formula; symmetry; method; result
MgHg(SeO4)2; C2/m; r2SCAN shifted to the HSE06 gap; "RI at 589 nm (along b) 1.77; n (λ = 589 nm, E at 7° to c) 1.82; principal refractive index at 589 nm (axis close to the bc-plane normal) 1.84"
Hf2Fe2CoRhAl2; P-4m2; r2SCAN; K_0 196 GPa